Within hybrid DFT (HSE06), an oxygen–zinc divacancy (V_O–V_Zn) in monoclinic InGaZnO₄ (IGZO) (space group P2/m, no. 10) (Ga and Zn ordered in rows, charge +1, spin 1/2, on the O site with 2 Ga and 2 Zn at a mean 1.99 Å, about C1 symmetry, nucleus: O with 1 Zn at 2.03 Å and 3 In at 2.13 to 2.17 Å, 2.73 Å from the atom with the most spin) is found to have a principal ¹⁷O hyperfine value (smallest in size) of 7.38 MHz, a principal ¹⁷O hyperfine value (middle in size) of 7.58 MHz, a principal ¹⁷O hyperfine value (largest in size) of -28.1 MHz and a core-polarization part of the isotropic ¹⁷O hyperfine coupling of 10.1 MHz. Within transition-state theory on rev-vdW-DF2//r2SCAN+rVV10, bis(ethylcyclopentadienyl)ruthenium adsorbed on a full inhibitor layer of 2,2,6,6-tetramethyl-3,5-heptanedione (enol) (bound by Hthd → C11H19O2* + ½ H2; 1.9 per nm²) on clean Ru(0001) (surface cell area 1.57 nm², p = 10 Pa) (remark: not checked against measurements; with estimated vibrations) is found to have a log10 of the equilibrium fractional coverage by the intact molecule, ignoring reactions (250 °C) of -9.8. Within LAK on r2SCAN geometries, an In atom (neighbours O at 2.03, 2.05, 2.12, 2.23 and 2.43 Å; nearest metal Zn at 3.15 Å; 2.76 Å from the defect) at interstitial H (charge +1; as a hydroxyl; nearest metals Zn at 2.4 Å, Zn at 2.5 Å, In at 2.8 Å, Ga at 3.0 Å and In at 3.1 Å) in amorphous phase of In-Ga-Zn-O with 2:1:2 cation stoichiometry (remark: such values missed their lab check, which had only other elements; a learned potential made the glass) is found to have a quadrupole coupling C_Q of ¹¹⁵In of -293 MHz and a field-gradient asymmetry η of 0.80. wurtzite Ga0.75Sc0.25N with B on 16.7% of the cation sites (stress-free, one quasi-random Ga28Sc12B8N48 cell) was studied in DFT (LDA) (remark: not checked against measurements), where its lattice constant a equals 3.147 Å and its lattice constant c equals 4.991 Å. Within DFT (r2SCAN), hexagonal PbCuY (space group P6₃mc, no. 186) (r2SCAN-relaxed structure) is found to have a mean Fermi velocity of 5.89 ×10⁵ m/s. The etch step (*O)2SiF(OH) + HF(g) + HF(g) → (*O)SiF2(OH) + *OH + HF(g) (HF breaking the Si-O back bond, with a second HF as the proton's relay) on hydroxylated α-quartz SiO₂(0001) with 9.7 geminal silanols per nm² (lateral cell area of 1.44 nm²) was studied in r2SCAN+rVV10, where its zero-point correction to the co-adsorption energy of both molecules before reaction equals 0.17 eV and its zero-point correction to the reaction energy (from the separated reactants to the separated products) equals 0.11 eV. Within optB88-vdW//r2SCAN+rVV10, an inhibitor layer of N,N-dimethylaniline (bound by PhNMe2 → PhNMe2*) on amorphous Al2O3 with 7.2 OH per nm² (1.11 nm² cell) (remark: r2SCAN+rVV10 missed its lab check on layers' densities and losses; another form might fill its gaps; one patch of a glass that a learned potential made; the slab has a lower form; this layer may not form) is found to have a reaction energy per added molecule (from 0 to 0.9 per nm²) of -1.54 eV. the gas-phase dissociative electron attachment e⁻ + SiMe(NCO) → SiMe⁻ + NCO was studied in PBE0-D3(BJ)//ωB97X-D3(BJ) (remark: not checked against measurements), where its thermochemical threshold energy at 0 K equals 3.85 eV.